Simulation summary

[DD-PBE0 on HSE06 geometries] silicon-I, H interstitial adjacent to an O interstitial, charge 0, spin 1/2, about Cs symmetry, nucleus: Si with 4 Si at 2.34 to 2.36 Å, 5.67 Å from the atom with the most spin (remark: this charge is never the stable one; probably depends on the cell's size; the isotropic part lacks core polarization): isotropic hyperfine interaction with the ²⁹Si nucleus = -23.5 MHz, anisotropic ²⁹Si hyperfine constant b (A∥ = a + 2b) = -0.40 MHz